Formula, Symmetry, System, Theory, Remark, Formation enthalpy [eV]
α-Zr, P6₃/mmc, "neutral native Zr interstitial (Zrᵢ), 36-atom cell, from the pure elements", PBEsol, -, 3.20
trigonal ZrTe₂, P3̄m1, "neutral O interstitial defect (Oᵢ), 27-atom cell, Te-rich", LDA, doubtful: it includes the strain energy of another functional's geometry, -2.66
tetragonal Co₃NiSi₈, I4/mmm, "neutral Co-site vacancy (VCo) (site 2 of 2), 24-atom cell, from the pure elements", r2SCAN, doubtful: it includes the strain energy of another functional's geometry, 2.64
TiNbB4, P-3m1, "neutral Nb vacancy, 54-atom cell, from the pure elements", vdW-DF-cx, doubtful: it includes the strain energy of another functional's geometry, 2.90
tetragonal In₃P₂As, I4̄m2, "neutral As-site vacancy (VAs), 30-atom cell, from the pure elements", PBE, doubtful, 2.30
triclinic ordered Ga₀.₂₅Al₀.₇₅P, P1, "neutral Ga-on-P antisite defect (GaP) (site 2 of 4), 32-atom cell, from the pure elements", r2SCAN, -, 3.70
trigonal Sc₅GaN₆, P3̄m1, "neutral F interstitial defect (Fᵢ), 48-atom cell, from the pure elements", r2SCAN, doubtful, -0.75
BiSb₃Se₃Te₃, -, "neutral Se-on-Sb antisite defect (SeSb) (next to 1 Se and 5 Te) in a sheet, 20-atom cell, from the pure elements", PET-OMat-S (machine-learned potential), -, 1.16
GeSi2N4, Pm, "neutral N vacancy (site 2 of 8), 28-atom cell, from the pure elements", PET-OMat-S (machine-learned potential), -, 3.64
Sc3AlN4, C2/m, "neutral Sc-on-Al antisite, 32-atom cell, from the pure elements", AM05, doubtful: it includes the strain energy of another functional's geometry, -1.74
tetragonal Sc₂O₂Se, I4/mmm, "neutral native Se interstitial (Seᵢ), 25-atom cell, from the pure elements", PBE, doubtful: it includes the strain energy of another functional's geometry, 1.13
trigonal TaN, P3̄m1, "neutral N-site vacancy (VN), 36-atom cell, N-rich", PBEsol, -, 4.04
rhombohedral GeSb₂Te₄, R3̄m, "neutral Te-site vacancy (VTe) (next to 3 Sb and 3 Te), 28-atom cell, from the pure elements", PBE, doubtful: it includes the strain energy of another functional's geometry, 0.47
Cd4MnS5, Cm, "neutral Cd vacancy (site 4 of 4), 30-atom cell, from the pure elements", MACE-MPA-0+D3(BJ) (machine-learned potential), -, 2.86
cristobalite-type BAsO₄, -, "neutral As-site vacancy (VAs), 30-atom cell, from the pure elements", MACE-MPA-0+D3(BJ) (machine-learned potential), -, 8.14
hexagonal WSSe, P6̄m2, "neutral S-site vacancy (VS) (site 1 of 2), 48-atom cell, from the pure elements", PBE+D3(BJ), -, 3.69
triclinic NaTlSb₂Te₄, P1̄, "neutral Sb-site vacancy (VSb), 32-atom cell, from the pure elements", PBEsol, doubtful, 1.99
Hf2Ti2C3N, R3m, "neutral C vacancy (site 3 of 3), 32-atom cell, from the pure elements", PBEsol, -, 1.47
hexagonal La₂O₃, P6/mmm, "neutral O-site vacancy (VO), 30-atom cell, O-rich", WC, doubtful: it includes the strain energy of another functional's geometry, 6.07
cubic CuCr₂Se₄, Fd3̄m, "neutral Cu-site vacancy (VCu), 28-atom cell, from the pure elements", r2SCAN, doubtful: it includes the strain energy of another functional's geometry, 0.72
C49 ZrSi₂, -, "neutral Zr-site vacancy (VZr), 30-atom cell, Si-rich", r2SCAN, -, 2.05
trigonal ordered MoS₀.₅Se₁.₅, P3m1, "neutral native S interstitial (Sᵢ), 24-atom cell, from the pure elements", LDA, doubtful: it includes the strain energy of another functional's geometry, 1.64
NiCuAl, P3m1, "neutral Al-on-Ni antisite, 27-atom cell, from the pure elements", PBEsol, doubtful: it includes the strain energy of another functional's geometry, -0.66
trigonal ordered Mo₀.₅W₀.₅STe, P3m1, "neutral Te-site vacancy (VTe) (next to 3 Mo), 24-atom cell, from the pure elements", LDA, doubtful: it includes the strain energy of another functional's geometry, 2.44